formula  space group  case  method  volume per atom [Å³ per atom]
AuGaTe2 (gold gallium telluride)  I-42d  -  PBEsol  29.5
In2AlB2As5  Cm  -  PET-MAD-S 1.6 (machine-learned potential)  20.6
Sr2RuCdO6 (strontium ruthenium cadmium oxide)  C2/m  -  r2SCAN  13.4
SrCaN4  C2  -  r2SCAN  14.0
half-Heusler CoZrAs  -  ε_biax = -2.4% in the (001) plane  LDA  15.1
Pt2Zr4CN  P-3m1  -  PET-OMat-S (machine-learned potential)  16.2
ordered Sc0.25In0.25Al0.5N  P-4m2  pressure: 5 GPa  SevenNet-0 (machine-learned potential)  12.5
LaY3Pd4O10 (lanthanum yttrium palladium oxide)  Pm  -  PET-MAD-S 1.6 (machine-learned potential)  12.9